First-principles data

[DFT (PBEsol)] W2MoGeSi5 [Cm], neutral Ge-on-Si antisite (next to 3 Mo, 5 Si and 2 W), 27-atom cell, from the pure elements (remark: doubtful: it includes the strain energy of another functional's geometry): defect formation energy = 0.59 eV
[DFT (PBEsol)] epsilon-HfH2 [I4/mmm], neutral H interstitial, 48-atom cell, H-rich: defect formation energy = 0.42 eV
[DFT (PBE)] Ba2SnTiO6 [Amm2], neutral native Ti interstitial, 30-site supercell, all Δμ = 0 relative to the elemental phases (remark: doubtful): defect formation energy = 3.80 eV
[DFT-LDA] In3P2Sb [I-4m2], neutral vacancy on the Sb sublattice, 30-site supercell, all Δμ = 0 relative to the elemental phases (remark: doubtful: it includes the strain energy of another functional's geometry): defect formation energy = 1.85 eV
[DFT (PBEsol)] CdSnAs2 [R-3m], neutral As antisite on the Sn site, 28-site supercell, all Δμ = 0 relative to the elemental phases: defect formation energy = 0.48 eV
[r2SCAN meta-GGA] ordered Ga0.75Al0.25P0.875As0.125 [P3m1], neutral P antisite on the Ga site (site 2 of 6), 48-site supercell, all Δμ = 0 relative to the elemental phases: defect formation energy = 3.05 eV
[optB88-vdW] TiCu [P-6m2], neutral Ti antisite on the Cu site, supercell of 36 atoms, under copper-rich conditions (remark: doubtful: it includes the strain energy of another functional's geometry): defect formation energy = -0.67 eV
[PBE+D3(BJ)] TaMoS4 [P-3m1], neutral S-on-Mo antisite, 36-atom cell, from the pure elements: defect formation energy = 5.90 eV
[DFT (PBEsol)] Ta2NbN3 [P-6], neutral vacancy on the Nb sublattice, 36-site supercell, all Δμ = 0 relative to the elemental phases: defect formation energy = 4.35 eV
[MACE-MPA-0 (machine-learned potential)] Al4P3As [Pm], neutral Al-on-P antisite (site 1 of 3), 32-atom cell, from the pure elements: defect formation energy = 3.04 eV
[MACE-MPA-0 (machine-learned potential)] CsSb2S4 [P-1], neutral vacancy on the Cs sublattice, 28-site supercell, all Δμ = 0 relative to the elemental phases: defect formation energy = 2.72 eV
[SevenNet-l3i5+D3(BJ) (machine-learned potential)] HfZnO3 [R32], neutral O interstitial, 40-atom cell, from the pure elements: defect formation energy = 1.44 eV
[MACE-MPA-0 (machine-learned potential)] rhombohedral BN, neutral O at an interstitial site, supercell of 50 atoms, under nitrogen-rich conditions (remark: doubtful: it includes the strain energy of another functional's geometry): defect formation energy = 1.13 eV
[PET-OMat-S (machine-learned potential)] ordered Ge1.5Si1.5N4 [R-3m], neutral vacancy on the Si sublattice (6-fold site), 28-site supercell, all Δμ = 0 relative to the elemental phases: defect formation energy = 8.96 eV
[DFT (PBEsol)] GaAlAs2 [P3m1], neutral Ga-on-As antisite (site 6 of 8), 48-atom cell, from the pure elements: defect formation energy = 2.28 eV
[r2SCAN meta-GGA] ordered AlP0.25As0.5Sb0.25 [Pmm2], neutral P antisite on the Al site (next to 2 As, 1 P and 1 Sb), 32-site supercell, all Δμ = 0 relative to the elemental phases: defect formation energy = 2.96 eV
[DFT-LDA] ordered Ge0.75Si0.25 [C2/m], neutral native Ge interstitial, (11-20) biaxial strain ε = +1%, 32-atom cell, Si-rich limit (remark: doubtful): defect formation energy = 2.57 eV
[PET-OMAD-S (machine-learned potential)] beta-AuSe [C2/m], neutral Se-on-Au antisite (2-fold site), 36-atom cell, Se-rich (remark: doubtful: it includes the strain energy of another functional's geometry): defect formation energy = 0.38 eV
[DFT (PBEsol)] In4P3N [P-43m], neutral P antisite on the In site, 32-site supercell, all Δμ = 0 relative to the elemental phases (remark: doubtful: it includes the strain energy of another functional's geometry): defect formation energy = 1.27 eV
[DFT (PBE)] Ga3Al2As4Sb [Cm], neutral Sb-on-Ga antisite (site 1 of 3), 30-atom cell, from the pure elements: defect formation energy = 2.13 eV
[DFT (PBE)] Ga2AlAs2P [I-4m2], neutral As antisite on the Al site, 30-site supercell, all Δμ = 0 relative to the elemental phases: defect formation energy = 2.33 eV
[DFT-LDA] Ga5AlP6 [P3m1], neutral vacancy on the P sublattice (site 5 of 6), 48-site supercell, all Δμ = 0 relative to the elemental phases (remark: doubtful: it includes the strain energy of another functional's geometry): defect formation energy = 3.41 eV
[r2SCAN meta-GGA] ordered Sn0.5Si2.5N4 [Pm], neutral vacancy on the N sublattice (site 4 of 8), 28-site supercell, all Δμ = 0 relative to the elemental phases: defect formation energy = 3.29 eV
[r2SCAN+D3(BJ)] ordered In0.5Ga0.5S0.25Se0.75 [P3m1], neutral Se antisite on the S site, 32-site supercell, all Δμ = 0 relative to the elemental phases (remark: doubtful: it includes the strain energy of another functional's geometry): defect formation energy = 0.12 eV
[DFT-LDA] ordered AlP0.5As0.5 [R3m], neutral native As interstitial, 52-site supercell, all Δμ = 0 relative to the elemental phases: defect formation energy = 3.14 eV
[PET-MAD-S 1.6 (machine-learned potential)] Sb2Se2Te, neutral Sb vacancy (next to 6 Se) in a sheet, under -1.5% of biaxial strain in its plane, 35-atom cell, from the pure elements: defect formation energy = 0.97 eV
[DFT (PBEsol)] ordered Cr2S1.5Se1.5 [R3], neutral vacancy on the Cr sublattice (site 3 of 4), 30-site supercell, all Δμ = 0 relative to the elemental phases (remark: doubtful): defect formation energy = 2.30 eV
[PET-OMat-S (machine-learned potential)] ordered PbSn2S1.5Se1.5 [Pm], neutral Sn antisite on the Pb site (next to 4 S and 2 Se), 24-site supercell, all Δμ = 0 relative to the elemental phases: defect formation energy = 0.23 eV
[LAK] ordered Sc0.6Ga0.2Al0.2N [Cm], neutral vacancy on the Sc sublattice (site 3 of 3), 30-site supercell, all Δμ = 0 relative to the elemental phases (remark: doubtful: it includes the strain energy of another functional's geometry): defect formation energy = 9.11 eV
[DFT (PBEsol)] HfZrTaSe6, neutral vacancy on the Se sublattice (next to 2 Hf and 1 Ta) in a sheet, 27-site supercell, all Δμ = 0 relative to the elemental phases: defect formation energy = 2.95 eV
[r2SCAN meta-GGA] LaY3O6 [P3m1], neutral vacancy on the Y sublattice (site 2 of 3), 30-site supercell, all Δμ = 0 relative to the elemental phases: defect formation energy = 14.10 eV
[rev-vdW-DF2] Ge5Si [R3], neutral vacancy on the Ge sublattice (site 6 of 6), supercell of 24 atoms, under germanium-rich conditions (remark: doubtful: it includes the strain energy of another functional's geometry): defect formation energy = 1.96 eV